Fe4SiGe3 (Im-3m) | TPSS | E_form: -0.18 eV per atom
Ca2TaN3 (calcium tantalum nitride) (#15) | HSEsol | compression modulus: 134 GPa